{"compound": "orthorhombic Bi₃NaO₄Cl₂", "space_group": "Amm2", "method": "HSE06+D3", "magnetic moment [Bohr magnetons per atom]": 0.00}
{"compound": "cubic InMgSc₂", "space_group": "Fm3̄m", "method": "r²SCAN", "magnetic moment [Bohr magnetons per atom]": 0.00}
{"compound": "tetragonal AlGaMn", "space_group": "I4/mmm", "method": "r²SCAN", "magnetic moment [Bohr magnetons per atom]": 0.00}
{"compound": "AsOBr", "space_group": "C2", "method": "r2SCAN+D4", "magnetic moment [Bohr magnetons per atom]": 0.00}
{"compound": "monoclinic ScTb₃S₆", "space_group": "C2/m", "method": "r²SCAN", "remark": "4f moments left out", "magnetic moment [Bohr magnetons per atom]": 0.00}
{"compound": "tetragonal S₈N₄F₈", "space_group": "I4̄", "method": "r2SCAN+D4", "magnetic moment [Bohr magnetons per atom]": 0.00}
{"compound": "hexagonal Ti₂CSb", "space_group": "P6₃/mmc", "method": "r²SCAN", "magnetic moment [Bohr magnetons per atom]": 0.00}
{"compound": "rhombohedral GaK₃F₄", "space_group": "R3m", "method": "r2SCAN+rVV10", "magnetic moment [Bohr magnetons per atom]": 0.00}